Calculated properties

When In2GaAlS5O (Cm) is calculated with optB88-vdW (remark: doubtful: it includes the strain energy of another functional's geometry), the heat of formation is -0.98 eV per atom. We ran GGA-PBE on Rb3Au3Sb2 (R-3m) (-1.5% uniaxial strain along [0001]) and found that its effective mass of electrons is 0.39 m0. When a sheet of In6TeS5 (+1.5% uniaxial strain along a shortest lattice vector) is calculated with r²SCAN+rVV10 (remark: doubtful), the valence band maximum below the vacuum level is 6.53 eV. When NaBiTe2 (R-3m) is calculated with r²SCAN, the cell volume per atom is 33.0 Å^3/atom. We ran LDA on Fe2PtCo (I4/mmm) (remark: doubtful: it includes the strain energy of another functional's geometry) and found that its heat of formation is -0.03 eV per atom. When Ti3VO8 (Cm) (+2% biaxial strain in the (001) plane) is calculated with PET-OMat-S (machine-learned potential), the strain energy per atom is 8.301 meV/atom and the avg. in-plane stress (+ = tension) is 5.257 GPa. We ran PBEsol+D3(BJ) on MgHgCl4 (P-4m2) (at 1 GPa) (remark: doubtful: it relaxed to a cell whose proportions differ from the given one's by over 8%) and found that its cell volume per atom is 22.3 Å^3/atom. When Ca2ZrVS6 (P-3m1) is calculated with optB86b-vdW, the net magnetic moment μ is 0.05 μB/atom.